Computed values

Formula  Symmetry  Theory  Formation energy [eV per atom]
ordered W0.6Mo0.4O3  R3c, rhombohedral  r2SCAN+U+rVV10  -2.05
P9 Y2 Zr6  P-31m, trigonal  r2SCAN  -1.49